ωB97X-D3(BJ) run on transition state of the gas-phase oxygen transfer Rh(EtCp) + N2O → RhO(EtCp) + N2, S = 1 pathway finished: absolute value of the imaginary frequency = 614 cm^-1, length of the extra rhodium-nitrogen bond connecting the two reaction partners = 2.26 Å, Mayer bond order for the additional inter-reactant Rh-N bond = 0.34, Hirshfeld partial charge summed over the first reactant's atoms = 0.34 e, summed atomic spin populations Σρ_spin of the reactant 1 fragment = 1.02
ωB97X-D3(BJ) run on TS for gas-phase activation of H2O by Pt(CH3)2(CO) via oxidative addition to form PtH(CH3)2(OH)(CO), S = 0 pathway finished: absolute value of the imaginary frequency = 790 cm^-1, Hirshfeld partial charge summed over the first reactant's atoms = 0.21 e
ωB97X-D3(BJ) run on TS for gas-phase activation of CH4 by IrCl(CO)2 via oxidative addition to form IrH(CH3)Cl(CO)2, S = 0 pathway finished: absolute value of the imaginary frequency = 920 cm^-1, Hirshfeld partial charge summed over the first reactant's atoms = -0.05 e
ωB97X-D3(BJ) run on transition state of the gas-phase reaction Hf(CH3)2Cp2 + Si(NH2)4 → Hf(CH3)2(NH2)Cp + Si(NH2)3(cyclo[CHCHCHCHCH]), singlet path; second reactant: a molecular model of an amino group; surface modeled: silicon nitride (remark: another of the model's groups binds in the highest saddle, which may lie too low) finished: absolute value of the imaginary frequency = 124 cm^-1, length of the extra hafnium-nitrogen bond connecting the two reaction partners = 2.35 Å, Mayer bond order for the additional inter-reactant Hf-N bond = 0.44, Hirshfeld partial charge summed over the first reactant's atoms = -0.16 e
ωB97X-D3(BJ) run on TS of the protolysis W(CH3)5(NH2)(g) + NH3(g) → W(CH3)4(NH2)2(g) + CH4(g), S = 0 pathway finished: absolute value of the imaginary frequency = 1449 cm^-1, length of the extra tungsten-hydrogen bond connecting the two reaction partners = 2.05 Å, Mayer bond order for the additional inter-reactant W-H bond = 0.15, Hirshfeld partial charge summed over the first reactant's atoms = -0.02 e
B3LYP-D4/C-PCM run on the fourth transition state in the aqueous cleavage of the Si-N bond of Si(OH)2-NH in the ring Si(OH)2NH(SiH2NH) (a cluster model of silicon nitride) by water (helped by H3PO4), 3 further explicit waters, etchant at 1 mol/L, associative path; at this point: H transfer finished: absolute value of the imaginary frequency = 743 cm^-1
ωB97X-D3(BJ) run on transition state of the gas-phase abstraction Rh(Me-amd)(CO)2 + CH3 → Rh(CH3NC(CH2)NCH3)(CO)2 + CH4, doublet path; Me-amd: N,N'-dimethylacetamidinate finished: absolute value of the imaginary frequency = 1724 cm^-1, Hirshfeld partial charge summed over the first reactant's atoms = -0.03 e, summed atomic spin populations Σρ_spin of the reactant 1 fragment = 0.47
ωB97X-D3(BJ) run on TS of the protolysis GeCl(OCH3)3(g) + CH3OH(g) → Ge(OCH3)4(g) + HCl(g), S = 0 pathway finished: absolute value of the imaginary frequency = 120 cm^-1, Hirshfeld partial charge summed over the first reactant's atoms = -0.21 e
ωB97X-D3(BJ) run on TS of the protolysis WCl4I(g) + HI(g) → WCl3I2(g) + HCl(g), doublet pathway finished: absolute value of the imaginary frequency = 626 cm^-1, Hirshfeld partial charge summed over the first reactant's atoms = -0.06 e, summed atomic spin populations Σρ_spin of the reactant 1 fragment = 0.98
ωB97X-D3(BJ) run on saddle point for the gas-phase GeH2Cl2 + SiH4 → GeH3Cl + SiH3Cl ligand-exchange reaction, S = 0 pathway finished: absolute value of the imaginary frequency = 215 cm^-1, length of the extra germanium-silicon bond connecting the two reaction partners = 2.92 Å, Mayer bond order for the additional inter-reactant Ge-Si bond = 0.21, Hirshfeld partial charge summed over the first reactant's atoms = -0.11 e
ωB97X-D3(BJ) run on the transition state of the gas-phase ligand exchange Rh(hfac)(CO)2 + AlH(CH3)2 → RhH(CO)2 + Al(hfac)(CH3)2, singlet path, step 1 of 2; hfac: hexafluoroacetylacetonate finished: absolute value of the imaginary frequency = 120 cm^-1, length of the extra rhodium-aluminum bond connecting the two reaction partners = 2.91 Å, Mayer bond order for the additional inter-reactant Rh-Al bond = 0.17, Hirshfeld partial charge summed over the first reactant's atoms = 0.20 e
ωB97X-D3(BJ) run on transition state of the gas-phase protolysis V(N(CH3)2)4 + N2H4 → V(N(CH3)2)3(NH2NH) + HN(CH3)2, doublet pathway finished: absolute value of the imaginary frequency = 1092 cm^-1, Hirshfeld partial charge summed over the first reactant's atoms = 0.10 e, summed atomic spin populations Σρ_spin of the reactant 1 fragment = 0.98
ωB97X-D3(BJ) run on transition state of the gas-phase abstraction Co(acac)2 + O → Co(CH3C(O)CHC(CH2)O)(acac) + OH, quartet path; acac: acetylacetonate finished: absolute value of the imaginary frequency = 2185 cm^-1, length of the extra cobalt-oxygen bond connecting the two reaction partners = 1.75 Å, Mayer bond order for the additional inter-reactant Co-O bond = 1.11, Hirshfeld partial charge summed over the first reactant's atoms = 0.26 e, summed atomic spin populations Σρ_spin of the reactant 1 fragment = 2.32
ωB97X-D3(BJ) run on the transition state of the gas-phase oxygen transfer RhCl(PF3)2 + N2O → RhOCl(PF3)2 + N2, triplet path finished: absolute value of the imaginary frequency = 659 cm^-1, Hirshfeld partial charge summed over the first reactant's atoms = 0.14 e, summed atomic spin populations Σρ_spin of the reactant 1 fragment = 1.57
ωB97X-D3(BJ) run on transition state of the gas-phase protolysis TaH3Cp2 + N2H4 → TaH3(NH2NH)Cp + CpH, S = 0 pathway finished: absolute value of the imaginary frequency = 1050 cm^-1, Hirshfeld partial charge summed over the first reactant's atoms = -0.21 e
ωB97X-D3(BJ) run on transition state of the gas-phase ligand exchange Pt(CH3)2(cod) + GeH4 → PtH(CH3)(cod) + GeH3CH3, singlet path, step 2 of 2; cod: 1,5-cyclooctadiene finished: absolute value of the imaginary frequency = 286 cm^-1, length of the extra platinum-germanium bond connecting the two reaction partners = 2.57 Å, Mayer bond order for the additional inter-reactant Pt-Ge bond = 0.47, Hirshfeld partial charge summed over the first reactant's atoms = 0.12 e
ωB97X-D3(BJ) run on transition state of the gas-phase protolysis Pt(CH3)2CpI + HI → Pt(CH3)CpI2 + CH4, reaction step 2 of 2 on the singlet potential energy surface finished: absolute value of the imaginary frequency = 108 cm^-1, length of the extra platinum-hydrogen bond connecting the two reaction partners = 2.05 Å, Mayer bond order for the additional inter-reactant Pt-H bond = 0.18, Hirshfeld partial charge summed over the first reactant's atoms = 0.59 e
ωB97X-D3(BJ) run on TS for gas-phase activation of CH4 by Ru(CH2CHCHCH2)(CO)2 via oxidative addition to form RuH(CH2CHCHCH2)(CH3)(CO)2, reaction step 1 of 2 on the singlet potential energy surface finished: absolute value of the imaginary frequency = 267 cm^-1, Hirshfeld partial charge summed over the first reactant's atoms = 0.01 e
ωB97X-D3(BJ) run on the transition state of the gas-phase abstraction Rh(MeCp)(chd) + F → Rh(cyclo[C(CH2)CHCHCHCH])(chd) + HF, doublet path; chd: 1,3-cyclohexadiene finished: absolute value of the imaginary frequency = 1356 cm^-1, length of the extra rhodium-fluorine bond connecting the two reaction partners = 2.61 Å, Mayer bond order for the additional inter-reactant Rh-F bond = 0.20, Hirshfeld partial charge summed over the first reactant's atoms = 0.30 e, summed atomic spin populations Σρ_spin of the reactant 1 fragment = 0.90
ωB97X-D3(BJ) run on saddle point for the gas-phase InF3 + GeH4 → InHF2 + GeH3F ligand-exchange reaction, S = 0 pathway finished: absolute value of the imaginary frequency = 291 cm^-1, length of the extra indium-germanium bond connecting the two reaction partners = 3.08 Å, Mayer bond order for the additional inter-reactant In-Ge bond = 0.18, Hirshfeld partial charge summed over the first reactant's atoms = -0.17 e
ωB97X-D3(BJ) run on saddle point for the gas-phase BBr3 + AlI3 → BBr2I + AlBrI2 ligand-exchange reaction, reaction step 1 of 2 on the singlet potential energy surface finished: absolute value of the imaginary frequency = 111 cm^-1, Hirshfeld partial charge summed over the first reactant's atoms = 0.14 e
ωB97X-D3(BJ) run on transition state of the gas-phase protolysis Ni(CH2CHCH2)Cp + PH3 → Ni(PH2)Cp + CH3CHCH2, S = 1 pathway finished: absolute value of the imaginary frequency = 1356 cm^-1, Hirshfeld partial charge summed over the first reactant's atoms = -0.03 e, summed atomic spin populations Σρ_spin of the reactant 1 fragment = 1.81
B3LYP-D4/C-PCM run on first transition state in the aqueous cleavage of the In-O bond of In(OH)2(H2O)-OIn(OH)2(H2O) (a cluster model of In2O3) by oxalic acid, 3 further explicit waters, etchant at 1 mol/L, a path on which the metal first binds the new group; at this point: In-O forms finished: absolute value of the imaginary frequency = 57 cm^-1, length of the forming In–O bond = 2.678 Å, angle between the incoming and leaving groups at the reaction center = 66 °
ωB97X-D3(BJ) run on the transition state of the gas-phase reaction Hf(N(CH3)2)3Cp + Si(NH2)4 → Hf(N(CH3)2)2(NH2)Cp + Si(NH2)3(N(CH3)2), singlet path, step 1 of 2; second reactant: a molecular model of an amino group; surface modeled: silicon nitride finished: absolute value of the imaginary frequency = 64 cm^-1, length of the extra hafnium-nitrogen bond connecting the two reaction partners = 3.04 Å, Mayer bond order for the additional inter-reactant Hf-N bond = 0.17, Hirshfeld partial charge summed over the first reactant's atoms = -0.22 e
ωB97X-D3(BJ) run on TS of the protolysis Ta(CH3O)(CH3)2Cl2(g) + CH3OH(g) → Ta(CH3O)2(CH3)Cl2(g) + CH4(g), S = 0 pathway finished: absolute value of the imaginary frequency = 1336 cm^-1, length of the extra tantalum-hydrogen bond connecting the two reaction partners = 2.06 Å, Mayer bond order for the additional inter-reactant Ta-H bond = 0.14, Hirshfeld partial charge summed over the first reactant's atoms = -0.03 e
ωB97X-D3(BJ) run on the transition state of the gas-phase ligand exchange Ta(CH3)3Cl2 + Zn(C2H5)2 → Ta(C2H5)(CH3)2Cl2 + Zn(C2H5)(CH3), singlet path, step 2 of 2 finished: absolute value of the imaginary frequency = 42 cm^-1, length of the extra tantalum-zinc bond connecting the two reaction partners = 2.82 Å, Mayer bond order for the additional inter-reactant Ta-Zn bond = 0.14, length of the extra chlorine-zinc bond connecting the two reaction partners = 2.36 Å, Mayer bond order for the additional inter-reactant Cl-Zn bond = 0.49, Hirshfeld partial charge summed over the first reactant's atoms = -0.10 e
ωB97X-V run on the transition state of the gas-phase ligand exchange MoF6 + In(CH3)3 → Mo(CH3)F5 + In(CH3)2F, singlet path finished: absolute value of the imaginary frequency = 122 cm^-1, Hirshfeld partial charge summed over the first reactant's atoms = -0.03 e
ωB97X-D3(BJ) run on the transition state of the gas-phase reaction Ru(C2H5)Cp(CO)2 + Si(OH)(OSiH3)3 → Ru(C2H5)(OH)(CO)2 + Si(OSiH3)3(cyclo[CHCHCHCHCH]), singlet path, step 1 of 2; second reactant: a molecular model of a lone silanol; surface modeled: silica (remark: another of the model's groups binds in the highest saddle, which may lie too low) finished: absolute value of the imaginary frequency = 177 cm^-1, Hirshfeld partial charge summed over the first reactant's atoms = 0.14 e
ωB97X-D3(BJ) run on TS for gas-phase activation of HI by IrCl(CO)3 via oxidative addition to form IrHClI(CO)3, S = 0 pathway finished: absolute value of the imaginary frequency = 116 cm^-1, Hirshfeld partial charge summed over the first reactant's atoms = 0.10 e
ωB97X-D3(BJ) run on saddle point for the gas-phase IrCl(CO)3 + Si2H6 → IrH(CO)3 + SiH3SiH2Cl ligand-exchange reaction, reaction step 2 of 2 on the singlet potential energy surface finished: absolute value of the imaginary frequency = 249 cm^-1, length of the extra iridium-silicon bond connecting the two reaction partners = 2.69 Å, Mayer bond order for the additional inter-reactant Ir-Si bond = 0.34, Hirshfeld partial charge summed over the first reactant's atoms = 0.08 e
ωB97X-D3(BJ) run on transition state of the gas-phase ligand exchange Rh(hfac)(CO)2 + Zn(C2H5)2 → Rh(C2H5)(CO)2 + Zn(C2H5)(hfac), singlet path; hfac: hexafluoroacetylacetonate finished: absolute value of the imaginary frequency = 127 cm^-1, length of the extra rhodium-zinc bond connecting the two reaction partners = 2.52 Å, Mayer bond order for the additional inter-reactant Rh-Zn bond = 0.21, Hirshfeld partial charge summed over the first reactant's atoms = -0.02 e
ωB97X-D3(BJ) run on the transition state of the gas-phase oxygen transfer Ir(C2H4)(acac) + N2O → IrO(C2H4)(acac) + N2, triplet path; acac: acetylacetonate finished: absolute value of the imaginary frequency = 586 cm^-1, length of the extra iridium-nitrogen bond connecting the two reaction partners = 2.07 Å, Mayer bond order for the additional inter-reactant Ir-N bond = 0.52, Hirshfeld partial charge summed over the first reactant's atoms = 0.26 e, summed atomic spin populations Σρ_spin of the reactant 1 fragment = 0.89